Within HSE06, Al1 B3 P3 Sb1 [Cm, monoclinic] is found to have a calculated electronic band gap of 0.9 eV. Ba2ZrSnO6 [Fm-3m] (at 2 GPa) was studied in r²SCAN, where its average volume per atom equals 14 Å³ per atom. Within PET-OMat-S (machine-learned potential), RbKCa2Sb2 [P4mm] is found to have a Voigt–Reuss–Hill shear modulus of 9.23 GPa, a Young's modulus (Voigt–Reuss–Hill average) of 23.70 GPa, a c11 of 36.33 GPa, a c12 of 5.06 GPa, a c13 of 12.98 GPa and a c33 of 29.30 GPa. Within LDA, Co1 Ru1 Sc1 Zr1 [F-43m, cubic] (lattice parameters set to ScZrRuIr values) (remark: doubtful) is found to have a mean Fermi velocity ⟨v_F⟩ of 3.503 10⁵ m/s. O2 Te1 [C2, monoclinic] (under an applied pressure of 1.5 GPa) was studied in PBEsol, where its lattice constant a equals 6.959 Å, its lattice parameter b equals 4.635 Å, its lattice constant c equals 5.325 Å, its crystal density equals 6.190 g/cm^3, its average nearest-neighbour interatomic distance equals 1.940 Å and its first-shell O bond distance (max.) equals 2.001 Å. Experimentally, O2 Te1 (phase not stated) at ambient pressure has a density of 5.91 g/cm³ (one of two forms listed, form not named). PdAuAgIn [I-4m2] (-1.2% biaxial strain in the (100) plane) was studied in SevenNet-0 (machine-learned potential), where its lowest zone-center optical phonon frequency (negative if imaginary) equals 72.09 cm⁻¹. Mg1 O5 Pb1 Zr1 [P-1, triclinic] was studied in r²SCAN, where its heat of formation equals -2.4 eV per atom. Mg1 Sn1 Te2 [P3m1, trigonal] was studied in PBE0-1/3 (remark: doubtful), where its calculated electronic band gap equals 1.0 eV. Within EAM (force field), Ag1 Al2 Au1 [P4/mmm, tetragonal] is found to have a c11 of 90.62 GPa, a c12 of 105.4 GPa, a c13 of 83.17 GPa, a c33 of 134.5 GPa and a c44 of 30.31 GPa. Within PET-OMAD-S (machine-learned potential), Ag1 Si1 Y1 [P6₃mc, hexagonal] is found to have a heat of formation of -0.6 eV per atom. Within rVV10, Ge2 S10 Sn3 [P-3m1, trigonal] (lattice parameters set to Sn₃Ge₂Se₁₀ values) is found to have an electronic density of states near the Fermi level (within about 0.4 eV) of 0.212 states/eV per atom. Pb6 S2 Se3 Te1 [C2/m, monoclinic] was studied in MGGAC, where its calculated min. direct gap equals 0.605 eV. AuGeAs2 [C2/m] was studied in BLYP, where its electronic density of states near the Fermi level (within about 0.2 eV) equals 0.399 states/eV per atom and its mean Fermi velocity ⟨v_F⟩ equals 7.888 10⁵ m/s. Zn2Si2SbAs3 [C2] was studied in PBEsol (remark: doubtful), where its ε(0) equals 16. Within MACE-MPA-0 (machine-learned potential), Al1 Ir1 Mn1 Ta1 [F-43m, cubic] (+0.75% strain applied along the [111] axis) (remark: without LO-TO splitting) is found to have a highest-frequency Γ mode without LO–TO splitting of 295 cm⁻¹. Hf1 Si1 [P6₃/mmc, hexagonal] was studied in r²SCAN, where its crystal density equals 7.239 g/cm^3, its average nearest-neighbour interatomic distance equals 2.611 Å, its lattice constant a equals 4.577 Å, its lattice constant c equals 5.223 Å and its minimum distance from Hf to any other atom equals 2.611 Å. In experiments on Hf1 Si1 (FeB type, Pnma), the density is 10.27 g/cm³.